Simulation summary

(111)-oriented silicon in which every top surface atom carries one H atom, etch step (*Si)GeHCl2 → *SiH + GeCl2(g) (GeCl2 leaving), 1.15 nm² cell by HSE06-D3(BJ)//r2SCAN+rVV10 (remark: its k-points omit Γ, so the gap may be too wide) -> computed band gap of the thin slab before the reaction step, including surface states 1.85 eV, vacuum-aligned HOMO level of the starting slab -5.78 eV, slab LUMO energy vs. vacuum before the reaction step -3.93 eV, computed thin-slab bandgap (transition state, surface states included) 1.83 eV, computed electronic gap of the thin product slab (surface states included, no gas-phase products present) 1.85 eV, highest occupied eigenvalue of the reacted slab, referenced to the vacuum level, with no gas-phase products present -5.30 eV
amorphous SiO2 with 4.1 Si-CH3 per nm², etch step (*O)2Si(CH3)2 + HCl(g) → (*O)SiCl(CH3)2 + *OH (HCl breaking the Si-O back bond), at the Si that starts bonded to O at 1.64, O at 1.65, C at 1.84 and C at 1.85 Å, whose 1.65 Å bond breaks, 1.45 nm² cell by HSE06-D3(BJ)//r2SCAN+rVV10 (remark: may include the release of crowding strain; one patch of a glass that a learned potential made; one site of one small amorphous model) -> computed energy gap E_g of the thin slab with its surface states after reaction, before product desorption 7.01 eV
amorphous Si3N4 with 4.3 NH2 and 4.3 NH per nm², etch step (*N)3SiF + HCl(g) → (*N)2SiClF + *NH (HCl breaking the Si-N back bond), at the Si that starts bonded to F at 1.61, N at 1.74, N at 1.74 and N at 1.75 Å, whose 1.74 Å bond breaks, 1.16 nm² cell by HSE06-D3(BJ)//r2SCAN+rVV10 (remark: one patch of a glass that a learned potential made; one site of one small amorphous model; the saddle covers only a later part of the step; the surface is metastable, as it has a lower form) -> computed thin-slab bandgap (transition state, surface states included) 4.34 eV